Pt3PdIn2 in P4/mmm | DFT-LDA | DOS within ~0.2 eV of EF 0.558 states/eV per atom
GaAlPSb in P3m1 | HSE03 | theoretical E_gap 0.0 eV
Se8 Zr5 in R-3m, rhombohedral | vdW-DF3-opt2 | DOS within ~0.4 eV of EF 0.429 states/eV per atom
C1 Ge7 in Pm, monoclinic | GFN1-xTB (tight binding) | atomic volume 21 Å³ per atom
Al1 Co2 Ga1 Mn2 Ti2 in P-4m2, tetragonal | BLYP | DOS within ~0.2 eV of EF 1.069 states/eV per atom | near-EF spin polarization -88.37 % | maximum spin magnetic moment on a single atom 0.919 μ_B
beta-tellurium dioxide in Pbca, orthorhombic, ε_biax = -4.5% in the (001) plane, all other strains zero | r2SCAN+D3(BJ) | effective mass of electrons 0.45 m₀
Tl2AsBi in I-42d, -1.2% biaxial strain in the (110) plane | PET-OMat-S (machine-learned potential) | E_strained − E_unstrained 1.917 meV atom⁻¹ | half-trace of the in-plane stress tensor (compression negative) -0.704 GPa
Fe1 La2 O6 Sc1 in P-6m2, hexagonal | MS2 | ΔHf -2.7 eV/atom